Relaxed structures from a DFT study of N on C's site at the Si core of the Frank partial of vacancy type in SiC (P63mc)

They can include metastable forms and reference structures, such as a clean host or a free molecule. Learned potentials proposed many of the starting structures, and made any amorphous part.

The defect in the dipole's cell (C359NSi360, net moment 1 μB), relaxed in r2SCAN:
720
Lattice="15.9459 -19.0004 0.0069 16.0182 19.0004 0.1043 0 0 12.3107" pbc="T T T"
Si 19.471 -8.436 0.048
C 14.196 -6.488 0.048
C 21.253 -8.992 0.053
Si 24.795 -8.035 0.067
C 19.481 -6.546 0.07
C 24.792 -6.144 0.074
Si 15.98 -5.929 0.065
Si 21.231 -5.87 0.067
C 16.031 -4.059 0.099
C 21.266 -4.003 0.102
C 10.709 -3.707 0.065
Si 17.792 -3.435 0.102
Si 12.548 -3.335 0.099
C 17.869 -1.565 0.136
Si 16.129 -0.933 0.149
Si 21.342 -0.907 0.135
C 8.988 2.866 0.118
C 19.491 3.419 0.14
Si 21.252 3.98 0.13
Si 16.032 4.057 0.143
C 10.688 5.608 0.114
Si 7.117 5.747 0.066
C 21.277 5.845 0.1
C 16.01 5.931 0.117
Si 12.457 6.377 0.115
Si 17.772 6.569 0.109
C 7.127 7.658 0.065
C 12.465 8.258 0.095
C 17.768 8.463 0.088
Si 10.658 8.685 0.085
Si 15.993 9.078 0.089
C 10.658 10.573 0.066
C 12.69 -1.51 0.179
Si 10.979 -0.869 0.23
C 16.119 0.931 0.177
C 21.257 0.913 0.244
Si 19.531 1.548 0.188
Si 14.385 1.552 0.197
C 14.292 3.412 0.155
Si 10.733 3.747 0.15
C 11.041 0.92 0.288
Si 9.221 1.024 0.395
Si 6.355 0.23 1.223
C 4.493 -0.357 1.348
C 7.998 -3.318 1.407
C 2.627 -2.902 1.448
Si 4.457 -2.306 1.42
Si 0.792 0.324 1.433
C 25.281 0.448 1.425
C 16.785 -16.753 1.475
C 18.619 -14.2 1.522
C 13.235 -14.038 1.507
Si 15.032 -13.489 1.517
Si 20.406 -13.518 1.548
C 15.043 -11.57 1.544
C 9.732 -11.1 1.521
Si 13.286 -10.823 1.538
C 7.945 -8.388 1.503
Si 11.513 -8.148 1.54
C 6.165 -5.675 1.478
Si 7.97 -5.225 1.463
Si 27.194 0.529 1.518
C 6.349 2.287 1.48
Si 2.665 2.877 1.472
C 20.402 -11.586 1.574
Si 18.607 -10.997 1.562
C 18.598 -9.096 1.58
C 13.266 -8.93 1.555
C 23.923 -8.74 1.602
Si 16.828 -8.457 1.576
Si 22.118 -8.304 1.595
C 16.844 -6.568 1.601
C 22.121 -6.423 1.609
C 11.52 -6.265 1.556
Si 18.606 -5.937 1.61
Si 13.338 -5.832 1.59
Si 23.86 -5.72 1.603
C 18.646 -4.065 1.636
C 13.398 -3.982 1.634
N 23.821 -3.903 1.602
Si 15.181 -3.416 1.643
Si 20.387 -3.399 1.635
Si 9.817 -3.011 1.607
Si 25.496 -2.94 1.596
C 29.107 -2.933 1.577
Si 24.208 -1.074 1.561
C 30.898 -0.306 1.552
C 27.37 2.518 1.575
Si 29.189 3.025 1.585
Si 8.037 3.308 1.631
Si 23.88 3.791 1.585
C 8.029 5.221 1.617
C 23.934 5.642 1.597
Si 25.755 5.999 1.609
Si 9.777 6.099 1.644
Si 20.418 6.502 1.638
C 9.796 7.987 1.627
Si 7.981 8.375 1.605
C 15.122 8.424 1.631
C 20.418 8.388 1.62
Si 23.994 8.72 1.611
Si 13.33 8.942 1.629
Si 18.657 9.075 1.623
C 13.319 10.843 1.609
C 18.641 10.975 1.606
Si 11.513 11.301 1.604
Si 22.202 11.413 1.603
Si 16.859 11.633 1.605
C 11.498 13.217 1.593
C 16.841 13.556 1.587
Si 13.222 14.091 1.587
Si 18.639 14.173 1.579
Si 14.975 16.758 1.563
C 15.275 -1.553 1.687
C 20.482 -1.547 1.668
Si 13.548 -0.914 1.716
Si 18.723 -0.932 1.678
C 13.564 0.928 1.747
C 18.685 0.927 1.721
Si 16.953 1.563 1.713
C 11.678 3.323 1.701
C 16.894 3.439 1.684
C 22.095 3.351 1.671
Si 13.409 3.992 1.69
Si 18.643 4.052 1.676
C 13.37 5.844 1.658
C 18.641 5.93 1.65
Si 15.126 6.537 1.652
C 9.949 -1.179 1.799
Si 11.826 1.508 1.801
Si 22.18 1.496 1.81
C 8.763 -0.068 2.043
C 7.281 -0.56 2.61
Si 7.18 -2.511 2.901
Si 3.567 0.305 2.921
Si 24.473 1.267 2.926
C 14.044 -16.692 3.015
Si 15.875 -16.098 3.02
Si 8.846 -7.851 3.042
C 8.832 -5.95 3.02
Si 5.313 -4.949 3.009
C 5.345 -3.004 2.97
C 1.72 -0.325 2.961
C 3.588 2.238 3.002
Si 5.404 2.908 3.027
C 15.916 -14.173 3.051
Si 17.713 -13.557 3.065
Si 12.383 -13.299 3.05
C 17.718 -11.636 3.094
C 12.385 -11.384 3.073
Si 15.942 -10.97 3.088
Si 21.264 -10.884 3.121
Si 10.637 -10.571 3.063
C 15.936 -9.074 3.108
C 21.253 -8.992 3.128
C 10.6 -8.678 3.072
Si 14.177 -8.366 3.101
Si 19.471 -8.436 3.125
Si 24.795 -8.035 3.139
C 14.196 -6.488 3.126
C 19.481 -6.546 3.145
C 24.792 -6.145 3.13
Si 15.98 -5.929 3.143
Si 10.661 -5.572 3.095
Si 26.528 -5.266 3.137
C 10.709 -3.707 3.143
C 26.466 -3.341 3.123
Si 28.161 -2.319 3.108
C 23.151 -1.448 3.112
C 28.072 -0.272 3.071
Si 29.966 0.356 3.091
C 24.705 3.093 3.105
Si 26.545 3.321 3.122
C 5.384 4.873 3.08
C 26.605 5.246 3.145
Si 7.117 5.747 3.143
Si 23.077 6.323 3.144
C 7.127 7.658 3.142
C 23.077 8.201 3.149
C 10.658 10.573 3.145
C 21.304 10.845 3.144
C 15.974 10.982 3.147
Si 14.176 11.554 3.145
Si 19.539 11.585 3.142
C 14.147 13.496 3.128
C 19.528 13.506 3.122
Si 15.93 14.189 3.123
C 15.902 16.117 3.104
Si 17.728 16.751 3.09
Si 21.231 -5.87 3.154
C 16.031 -4.059 3.176
C 21.266 -4.004 3.155
Si 17.792 -3.435 3.18
Si 12.548 -3.335 3.177
Si 22.979 -3.311 3.157
C 17.869 -1.565 3.214
Si 16.129 -0.933 3.227
Si 21.345 -0.908 3.209
C 8.988 2.866 3.195
C 14.292 3.412 3.233
C 19.492 3.418 3.217
Si 10.733 3.747 3.228
Si 21.253 3.979 3.208
Si 16.032 4.057 3.22
C 10.688 5.608 3.191
C 21.277 5.845 3.178
C 16.01 5.931 3.194
Si 12.457 6.377 3.193
Si 17.772 6.569 3.186
C 12.465 8.258 3.172
C 17.768 8.463 3.165
Si 10.658 8.685 3.164
Si 21.322 8.952 3.155
Si 15.993 9.078 3.166
C 12.69 -1.51 3.257
Si 10.979 -0.869 3.308
C 16.119 0.931 3.254
C 21.263 0.912 3.321
Si 19.534 1.547 3.266
Si 14.386 1.552 3.275
C 11.041 0.92 3.366
Si 9.221 1.024 3.472
Si 6.355 0.23 4.301
C 4.493 -0.357 4.426
Si 7.97 -5.225 4.541
C 7.998 -3.318 4.484
C 2.627 -2.902 4.526
Si 4.457 -2.306 4.498
Si 0.791 0.324 4.511
C 25.278 0.457 4.5
C 16.785 -16.753 4.553
C 18.619 -14.2 4.599
C 13.236 -14.038 4.584
Si 15.032 -13.489 4.595
Si 20.407 -13.518 4.626
C 15.043 -11.57 4.622
C 9.732 -11.1 4.599
Si 18.607 -10.997 4.64
Si 13.286 -10.823 4.616
C 13.266 -8.93 4.633
C 7.945 -8.388 4.58
Si 11.513 -8.148 4.617
C 11.52 -6.265 4.634
C 6.165 -5.675 4.555
Si 24.225 -1.086 4.64
C 30.897 -0.306 4.63
Si 27.192 0.528 4.597
C 6.349 2.286 4.557
Si 2.665 2.877 4.55
Si 14.971 16.758 4.639
C 20.402 -11.586 4.651
C 18.599 -9.096 4.658
C 23.925 -8.74 4.677
Si 16.828 -8.457 4.654
Si 22.116 -8.307 4.674
C 16.845 -6.567 4.678
C 22.116 -6.437 4.686
Si 18.608 -5.937 4.688
Si 13.339 -5.832 4.667
Si 23.86 -5.713 4.686
C 18.652 -4.065 4.709
C 13.398 -3.982 4.711
C 23.844 -3.895 4.666
Si 15.182 -3.417 4.721
Si 20.398 -3.401 4.714
Si 9.817 -3.011 4.685
Si 25.491 -2.963 4.679
C 29.101 -2.933 4.651
C 20.488 -1.547 4.744
C 27.371 2.519 4.653
Si 29.189 3.025 4.663
Si 8.037 3.308 4.708
C 22.095 3.353 4.749
Si 23.881 3.791 4.663
C 8.029 5.221 4.694
C 23.935 5.642 4.674
C 13.371 5.844 4.735
C 18.641 5.93 4.727
Si 25.755 6 4.686
Si 9.777 6.099 4.722
Si 15.126 6.537 4.73
Si 20.418 6.503 4.715
C 9.796 7.985 4.705
Si 7.983 8.376 4.682
C 15.122 8.424 4.709
C 20.418 8.388 4.697
Si 23.994 8.72 4.689
Si 13.33 8.943 4.707
Si 18.657 9.075 4.7
C 13.318 10.844 4.687
C 18.641 10.975 4.684
Si 11.511 11.302 4.683
Si 22.202 11.413 4.68
Si 16.859 11.633 4.683
C 11.492 13.219 4.67
C 16.841 13.556 4.664
Si 13.218 14.092 4.664
Si 18.639 14.173 4.657
C 15.275 -1.553 4.765
Si 13.548 -0.914 4.794
Si 18.728 -0.934 4.756
C 13.564 0.928 4.824
C 18.687 0.927 4.798
Si 16.954 1.562 4.791
C 11.678 3.323 4.778
C 16.894 3.439 4.761
Si 13.409 3.991 4.767
Si 18.643 4.053 4.753
C 9.949 -1.179 4.877
Si 11.826 1.508 4.879
Si 22.181 1.498 4.893
C 8.763 -0.068 5.12
C 7.281 -0.56 5.688
C 5.345 -3.004 6.047
Si 7.18 -2.511 5.978
C 1.72 -0.325 6.039
Si 3.566 0.305 5.998
Si 24.471 1.269 5.999
C 14.045 -16.692 6.092
Si 15.874 -16.098 6.098
C 15.916 -14.172 6.129
Si 17.713 -13.557 6.142
Si 12.383 -13.298 6.128
Si 10.637 -10.571 6.141
C 10.601 -8.678 6.15
Si 8.847 -7.851 6.119
C 8.833 -5.95 6.097
Si 5.313 -4.949 6.087
C 28.071 -0.271 6.149
C 3.588 2.238 6.08
Si 5.404 2.908 6.105
C 17.719 -11.636 6.172
C 12.386 -11.383 6.151
Si 15.942 -10.97 6.166
Si 21.264 -10.885 6.199
C 15.936 -9.073 6.186
C 21.252 -8.996 6.207
Si 14.178 -8.366 6.179
Si 19.472 -8.435 6.203
Si 24.799 -8.04 6.221
C 14.197 -6.488 6.204
C 19.481 -6.547 6.224
C 24.799 -6.167 6.217
Si 15.981 -5.929 6.22
Si 21.233 -5.866 6.23
Si 10.661 -5.572 6.172
Si 26.52 -5.26 6.217
C 21.254 -4.002 6.244
C 10.709 -3.707 6.221
Si 22.987 -3.31 6.219
C 26.489 -3.333 6.21
Si 28.159 -2.322 6.191
C 23.152 -1.422 6.198
Si 29.964 0.356 6.169
C 24.705 3.095 6.184
Si 26.545 3.322 6.2
C 5.384 4.873 6.158
C 26.605 5.247 6.222
Si 7.118 5.747 6.221
Si 23.076 6.324 6.222
C 7.128 7.657 6.219
C 23.077 8.201 6.226
C 17.768 8.463 6.243
Si 10.661 8.683 6.242
Si 21.322 8.952 6.233
Si 15.992 9.078 6.244
C 10.663 10.566 6.222
C 21.304 10.845 6.221
C 15.973 10.982 6.225
Si 14.175 11.554 6.222
Si 19.539 11.585 6.219
C 14.145 13.496 6.205
C 19.528 13.506 6.199
Si 15.929 14.189 6.2
C 15.9 16.117 6.181
Si 17.727 16.751 6.167
C 16.033 -4.059 6.253
Si 17.796 -3.436 6.257
Si 12.549 -3.335 6.255
C 17.872 -1.565 6.291
C 12.69 -1.51 6.335
Si 16.131 -0.933 6.305
Si 21.352 -0.905 6.289
C 16.12 0.931 6.331
Si 19.533 1.549 6.344
C 8.988 2.866 6.273
C 14.292 3.411 6.31
C 19.491 3.42 6.295
Si 10.733 3.747 6.305
Si 21.252 3.98 6.285
Si 16.032 4.057 6.298
C 10.688 5.607 6.269
C 21.277 5.846 6.255
C 16.01 5.931 6.272
Si 12.458 6.376 6.27
Si 17.772 6.569 6.264
C 12.468 8.256 6.25
Si 10.979 -0.869 6.386
C 11.041 0.92 6.443
C 21.259 0.916 6.4
Si 14.386 1.551 6.352
Si 9.221 1.024 6.55
Si 6.355 0.23 7.378
C 4.492 -0.357 7.503
C 16.785 -16.753 7.63
C 6.165 -5.675 7.633
Si 7.97 -5.225 7.618
C 7.998 -3.318 7.562
C 2.626 -2.902 7.604
Si 4.456 -2.306 7.575
Si 0.79 0.324 7.589
C 25.277 0.461 7.577
C 6.349 2.287 7.635
Si 2.665 2.877 7.628
C 18.619 -14.2 7.677
C 13.236 -14.037 7.662
Si 15.032 -13.489 7.672
Si 20.407 -13.518 7.704
C 15.044 -11.569 7.7
C 20.402 -11.587 7.73
C 9.732 -11.1 7.677
Si 18.608 -10.997 7.718
Si 13.286 -10.823 7.694
C 18.599 -9.096 7.736
C 13.267 -8.93 7.711
Si 16.829 -8.457 7.732
C 7.945 -8.388 7.658
Si 11.513 -8.148 7.695
C 11.52 -6.265 7.712
Si 13.339 -5.832 7.745
C 29.107 -2.932 7.732
Si 24.224 -1.084 7.715
C 30.897 -0.306 7.707
Si 27.19 0.53 7.673
C 27.371 2.52 7.731
Si 29.189 3.026 7.74
Si 23.88 3.792 7.74
C 11.494 13.218 7.749
C 16.84 13.556 7.742
Si 13.217 14.093 7.742
Si 18.638 14.173 7.734
Si 14.971 16.758 7.719
C 23.925 -8.745 7.757
Si 22.118 -8.306 7.751
C 16.844 -6.568 7.756
C 22.117 -6.438 7.764
Si 18.608 -5.937 7.766
Si 23.863 -5.709 7.758
C 18.648 -4.065 7.791
C 13.4 -3.982 7.789
C 23.843 -3.891 7.758
Si 15.184 -3.417 7.798
Si 20.395 -3.402 7.79
Si 9.817 -3.011 7.763
Si 25.491 -2.963 7.753
C 15.276 -1.553 7.842
C 20.488 -1.546 7.823
Si 18.729 -0.934 7.833
Si 8.037 3.308 7.786
C 16.893 3.439 7.839
C 22.094 3.354 7.827
Si 13.409 3.991 7.845
Si 18.642 4.053 7.831
C 8.029 5.221 7.772
C 23.935 5.643 7.752
C 13.371 5.843 7.813
C 18.641 5.931 7.805
Si 25.755 6 7.764
Si 9.777 6.098 7.8
Si 15.126 6.537 7.808
Si 20.418 6.503 7.793
C 9.797 7.984 7.783
Si 7.983 8.375 7.761
C 15.123 8.424 7.787
C 20.418 8.388 7.775
Si 23.994 8.72 7.767
Si 13.33 8.942 7.785
Si 18.656 9.075 7.778
C 13.318 10.844 7.764
C 18.641 10.975 7.762
Si 11.511 11.302 7.759
Si 22.202 11.413 7.758
Si 16.859 11.633 7.76
Si 13.549 -0.914 7.871
C 13.565 0.928 7.902
C 18.685 0.927 7.876
Si 16.953 1.562 7.868
C 11.678 3.323 7.856
C 9.949 -1.179 7.954
Si 11.826 1.508 7.956
Si 22.176 1.5 7.971
C 8.763 -0.069 8.198
C 7.281 -0.56 8.766
C 5.345 -3.004 9.125
Si 7.18 -2.511 9.056
C 1.72 -0.325 9.116
Si 3.566 0.305 9.076
Si 24.468 1.269 9.074
C 14.045 -16.692 9.17
Si 15.874 -16.098 9.175
C 15.916 -14.172 9.207
Si 17.713 -13.556 9.22
Si 12.383 -13.298 9.205
C 17.719 -11.636 9.25
C 12.385 -11.383 9.228
Si 15.942 -10.97 9.244
Si 10.637 -10.571 9.219
C 10.601 -8.678 9.227
Si 8.847 -7.851 9.197
C 8.833 -5.95 9.175
Si 10.661 -5.572 9.25
Si 5.313 -4.949 9.164
C 28.07 -0.271 9.227
Si 29.963 0.356 9.246
C 3.587 2.238 9.158
Si 5.404 2.908 9.183
C 5.384 4.873 9.236
Si 17.727 16.751 9.245
Si 21.264 -10.885 9.277
C 15.936 -9.074 9.264
C 21.252 -8.996 9.284
Si 14.178 -8.366 9.256
Si 19.472 -8.435 9.28
Si 24.799 -8.039 9.296
C 14.197 -6.488 9.282
C 19.481 -6.547 9.302
C 24.799 -6.167 9.298
Si 15.981 -5.929 9.298
Si 21.233 -5.866 9.303
Si 26.52 -5.26 9.293
C 16.033 -4.059 9.333
C 21.254 -4.001 9.324
C 10.709 -3.707 9.298
Si 17.796 -3.436 9.336
Si 12.549 -3.335 9.332
Si 22.987 -3.309 9.296
C 26.488 -3.332 9.291
Si 28.158 -2.322 9.268
C 23.151 -1.422 9.281
C 24.704 3.094 9.262
Si 26.544 3.321 9.277
C 26.605 5.247 9.3
C 10.688 5.607 9.347
Si 7.118 5.747 9.299
C 21.277 5.846 9.334
C 16.01 5.931 9.35
Si 23.076 6.323 9.3
Si 12.458 6.376 9.348
Si 17.772 6.569 9.342
C 7.128 7.658 9.298
C 23.077 8.201 9.304
C 12.468 8.256 9.328
C 17.768 8.463 9.321
Si 10.661 8.683 9.318
Si 21.322 8.952 9.311
Si 15.992 9.078 9.322
C 10.663 10.567 9.3
C 21.304 10.845 9.299
C 15.973 10.982 9.303
Si 14.175 11.554 9.299
Si 19.539 11.585 9.297
C 14.145 13.496 9.284
C 19.528 13.506 9.277
Si 15.929 14.189 9.278
C 15.9 16.117 9.26
C 17.872 -1.565 9.369
C 12.69 -1.51 9.412
Si 16.131 -0.933 9.382
Si 21.352 -0.905 9.366
C 16.119 0.931 9.409
Si 19.53 1.549 9.421
Si 14.386 1.551 9.43
C 8.988 2.866 9.351
C 14.292 3.411 9.388
C 19.49 3.42 9.373
Si 10.733 3.747 9.383
Si 21.252 3.98 9.363
Si 16.032 4.057 9.376
Si 10.979 -0.869 9.463
C 11.041 0.92 9.521
C 21.256 0.916 9.478
Si 9.221 1.024 9.627
Si 6.355 0.23 10.456
C 7.998 -3.318 10.639
C 4.493 -0.357 10.581
C 16.785 -16.753 10.708
C 13.236 -14.038 10.74
Si 15.032 -13.489 10.75
C 7.945 -8.388 10.736
C 6.165 -5.675 10.71
Si 7.97 -5.225 10.696
C 2.627 -2.902 10.681
Si 4.457 -2.306 10.653
Si 0.791 0.324 10.666
C 25.275 0.46 10.657
Si 27.19 0.529 10.75
C 6.349 2.287 10.713
Si 2.665 2.877 10.705
C 18.619 -14.2 10.755
Si 20.407 -13.518 10.782
C 15.043 -11.57 10.777
C 20.402 -11.586 10.808
C 9.732 -11.1 10.754
Si 18.607 -10.997 10.795
Si 13.286 -10.823 10.771
C 18.599 -9.096 10.814
C 13.266 -8.93 10.788
C 23.925 -8.74 10.837
Si 16.828 -8.457 10.809
Si 22.116 -8.306 10.827
Si 11.513 -8.148 10.772
C 16.845 -6.567 10.834
C 22.116 -6.437 10.841
C 11.52 -6.265 10.789
Si 18.608 -5.937 10.843
Si 13.339 -5.831 10.822
Si 23.86 -5.712 10.83
C 23.844 -3.894 10.849
Si 9.817 -3.011 10.84
Si 25.491 -2.962 10.827
C 29.102 -2.933 10.813
Si 24.224 -1.084 10.791
C 30.897 -0.306 10.785
C 27.371 2.519 10.808
Si 29.188 3.025 10.817
Si 23.88 3.79 10.818
C 23.934 5.642 10.83
Si 25.755 5.999 10.842
Si 7.983 8.377 10.839
Si 23.994 8.72 10.844
C 13.318 10.844 10.842
C 18.641 10.975 10.839
Si 11.511 11.302 10.835
Si 22.202 11.413 10.836
Si 16.859 11.633 10.838
C 11.492 13.219 10.827
C 16.841 13.556 10.819
Si 13.218 14.092 10.82
Si 18.639 14.173 10.812
Si 14.971 16.758 10.798
C 18.652 -4.065 10.873
C 13.398 -3.982 10.867
Si 15.182 -3.417 10.876
Si 20.399 -3.401 10.867
C 15.276 -1.553 10.92
C 20.488 -1.547 10.902
Si 13.548 -0.914 10.949
Si 18.727 -0.934 10.911
Si 16.952 1.562 10.946
Si 8.037 3.308 10.864
C 11.678 3.323 10.934
C 16.893 3.439 10.917
C 22.095 3.352 10.905
Si 13.409 3.991 10.923
Si 18.642 4.053 10.909
C 8.029 5.221 10.85
C 13.371 5.844 10.892
C 18.641 5.93 10.883
Si 9.777 6.099 10.877
Si 15.126 6.537 10.885
Si 20.418 6.503 10.871
C 9.796 7.985 10.86
C 15.122 8.424 10.865
C 20.418 8.388 10.853
Si 13.33 8.943 10.862
Si 18.657 9.075 10.856
C 9.949 -1.179 11.032
C 13.564 0.928 10.98
C 18.684 0.927 10.954
Si 11.826 1.508 11.034
Si 22.175 1.497 11.046
C 8.763 -0.068 11.276
C 7.281 -0.56 11.843
Si 7.18 -2.511 12.134
C 14.044 -16.692 12.247
Si 5.313 -4.949 12.242
C 5.345 -3.004 12.202
C 1.72 -0.325 12.194
Si 3.567 0.305 12.154
Si 24.467 1.267 12.155
C 3.588 2.238 12.235
Si 15.875 -16.098 12.253
C 15.916 -14.173 12.284
Si 17.713 -13.557 12.297
Si 12.383 -13.299 12.283
C 17.718 -11.636 12.327
C 12.385 -11.384 12.306
Si 15.942 -10.97 12.321
Si 10.637 -10.571 12.296
C 15.936 -9.074 12.341
C 10.601 -8.678 12.305
Si 14.177 -8.366 12.334
Si 8.847 -7.851 12.275
C 8.833 -5.95 12.253
Si 10.661 -5.572 12.328
C 28.071 -0.272 12.305
Si 29.965 0.356 12.324
Si 5.405 2.908 12.261
C 24.705 3.092 12.341
C 5.384 4.873 12.313
C 15.902 16.117 12.337
Si 17.728 16.751 12.323
Si 21.264 -10.884 12.355
Si 26.528 -5.265 12.373
Si 22.979 -3.309 12.358
C 26.467 -3.34 12.377
Si 28.161 -2.319 12.35
C 23.148 -1.446 12.369
Si 26.544 3.32 12.355
C 26.604 5.246 12.378
Si 23.076 6.323 12.377
C 23.077 8.201 12.382
Si 21.322 8.952 12.388
C 21.304 10.845 12.377
C 15.974 10.982 12.38
Si 14.176 11.553 12.377
Si 19.539 11.585 12.375
C 14.147 13.495 12.361
C 19.528 13.506 12.355
Si 15.93 14.189 12.355
